Computed values

Compound  Space group  Case  Functional  Remark  Result
CH3I adsorbed on Co/Si-terminated CoSi2(110)  -  -  RPBE//rev-vdW-DF2  the same calculation in rev-vdW-DF2 missed its lab check on binding energies  harmonic-oscillator adsorption free energy at 10 Pa, 200 °C 0.90 eV; harmonic-oscillator adsorption free energy at 10 Pa, 300 °C 1.12 eV; harmonic-oscillator adsorption free energy at 10 Pa, 400 °C 1.33 eV
(101)-oriented α-cristobalite SiO$_2$ with a single-silanol surface concentration of 4.9 × 10¹⁴ cm⁻²  -  O atom (in C6H15O3Si; bonded to C and Si; accepting an H bond from O; one of 3 alike) of the adsorbed product of the step O-H* + Si(OEt)4 → O-Si(OEt)3* + EtOH, coverage 0.61 per nm²  r2SCAN ΔSCF on r2SCAN+rVV10 geometries  not checked against measurements; the product may have lower forms  O 1s core-level shift relative to O bonded to C and Si in gas-phase TEOS 0.58 eV; initial-state part of the O 1s shift (relative to O bonded to C and Si in gaseous Si(OEt)4) 1.26 eV; final-state (screening) part of the O 1s shift (relative to O bonded to C and Si in gaseous Si(OEt)4) -0.68 eV
Ir(111)-(2×2)-O (θ = 1/4, fcc sites)  -  surface Ir atom (bonded to 9 Ir, and to Xe of the adsorbate; 1.2 Å below the adsorbate-free surface's top heavy atom) beside reacted XeF2 (split into Xe (on Ir) and 2 × F (on Ir)), coverage 0.98 per nm²  r2SCAN on r2SCAN+rVV10 geometries  other products may be lower  ground-state QTAIM charge of Ir -0.02 e; QTAIM charge of Ir in the presence of the core hole, including the hole's charge -0.18 e
gas-phase reaction Mo(MeCp)(CO)(NO) + SiH3OH → MoH(OSiH3)(MeCp)(CO)(NO)  -  second reactant: a molecular model of a lone silanol, in its smallest model; surface modeled: silica  transition-state theory with Eckart tunneling on ωB97M-V//ωB97X-D3(BJ)  not checked against measurements; overstated, as the saddle lies below the reactants  log10 k at 100 °C (high-pressure limit, k in cm³ molecule⁻¹ s⁻¹) -13.8; log10 k at 200 °C (high-pressure limit, k in cm³ molecule⁻¹ s⁻¹) -14.1; log10 k at 300 °C (high-pressure limit, k in cm³ molecule⁻¹ s⁻¹) -14.3; log10 k at 400 °C (high-pressure limit, k in cm³ molecule⁻¹ s⁻¹) -14.5
Li and Si co-doped wurtzite GaN (2.08% and 4.17% of cation sites, respectively)  -  stress-free, one quasi-random Ga45Si2LiN48 cell, single domain  r2SCAN meta-GGA  not checked against measurements  C11 357 GPa; C12 129 GPa; C13 93 GPa; C33 392 GPa; C44 97 GPa
gaseous VO(OMe)⁻  -  quartet, anion of: methoxooxovanadium  ωB97X-D3(BJ)  -  Hirshfeld charge on V -0.04 e; Hirshfeld charge on the terminal O atom bonded to the central V -0.57 e; total Hirshfeld charge of the OCH₃ ligand -0.40 e; spin population (Hirshfeld) of the vanadium atom 3.03; net Hirshfeld spin population at the lone O ligand of the central V -0.08; OCH3 group spin population (Hirshfeld) 0.05
Cl in place of one Rh atom 3.7 Å below the Rh(100) surface  -  -  rev-vdW-DF2  this method missed its lab check on pure metals  ΔE for host + HCl(g) → host with Cl replacing one Rh + ½ H$_2$(g) + Rh(s) 3.37 eV
Ge(100)-(2×1), with one H on each dimer atom  -  reaction PH3 → PH2* + H*, 1.28 nm² cell  optB88-vdW//r2SCAN+rVV10  r2SCAN+rVV10 missed its lab check on barriers  activation barrier relative to the adsorbed state 1.21 eV; E$_{TS}$ relative to the separated reactants 0.94 eV
gas-phase electron-impact dissociative ionization SiF(OH)$_2$ + e⁻ → F⁺ + Si(OH)$_2$ + 2e⁻  -  -  ωB97M-V//ωB97X-D3(BJ)  not checked against measurements  thermochemical threshold at 0 K 21.79 eV
amorphous indium-gallium oxide (1:1 In:Ga)  -  O atom (bonded to 3 Ga; 3.58 Å from the defect) at interstitial H (charge +1; as a hydroxyl; nearest metals In at 2.7 Å, In at 2.7 Å, Ga at 2.8 Å, In at 2.8 Å and In at 2.9 Å)  HSE06 on r2SCAN geometries  such values missed their lab check; a learned potential made the glass; includes a lasting rearrangement of the glass  C_Q(¹⁷O) 6.22 MHz
reaction Ni(dmap)2* → Ni(CH3N(CH2)CH2CH(CH3)O)(dmap)* + H* on Ni-terminated δ-Ni2Si(100) (axes b < a < c)  -  dmap: 1-dimethylamino-2-propoxide  optB88-vdW//rev-vdW-DF2  this method puts whole depositions too far uphill  ΔE$_r$ (each adsorbed species calculated separately) -0.28 eV
a-Si$_3$N$_4$ with 4.3 NH$_2$/nm² and 4.3 NH/nm²  -  reaction N-H* + Ru(EtCp)2 → N-Ru(EtCp)* + EtCpH (Ru(EtCp)2 = bis(ethylcyclopentadienyl)ruthenium) at a full inhibitor layer of butylamine (bound by BuNH2 → C4H11N*; 1.7 per nm²), less one molecule per cell,, 1.16 nm² cell  r2SCAN+rVV10  not checked against measurements; its edge-sharing tetrahedra may be unusually reactive; one patch of a glass that a learned potential made; the slab has a lower form  reaction energy before product desorption, relative to the separated reactants 1.30 eV
gaseous SiHClBr2  -  name: dibromochlorosilane  r2SCAN-D4//ωB97X-D3(BJ)  not checked against measurements  adiabatic electron affinity 1.04 eV; vertical detachment energy (VDE) of the anion 2.77 eV
HfO$_2$:Ca (Pca2₁, 3.12% cation-site substitution, 1.56% of O sites vacant for charge balance)  -  stress-free, one quasi-random Hf31CaO63 cell, uniform polarization reversal with oxygen crossing the cation planes, through Pbcm  GGA-PBEsol  not checked against measurements  energy barrier for polarization reversal 167.4 meV per formula unit; energy of the switched state relative to the initial state, with the dopant sites unchanged -0.1 meV per formula unit; P$_{sp}$ (half the switching charge along c) 66.3 μC cm⁻²
HCHO* dissociation to HCO* + H* at the (111) surface of platinum  -  -  harmonic transition-state theory on optB88-vdW//rev-vdW-DF2  the same calculation in rev-vdW-DF2 missed its lab check on barriers  log10 of the forward rate coefficient in s⁻¹ at 200 °C 11.7; log10 of the forward rate coefficient in s⁻¹ at 300 °C 11.9; log10 of the forward rate coefficient in s⁻¹ at 400 °C 12.1; log10 of the reverse rate constant in s⁻¹ at 300 °C, per site at unit coverages 2.9; log10 of the reactive sticking coefficient at 300 °C -0.5
B$_4$C  Cm  Al interstitial defect (Al$_{i}$)  DD-RSH-CAM  a lower state may be missing; a charge may not be stable; a further charge may be stable; this method missed its lab check  minimum stable charge q$_{min}$ -3 e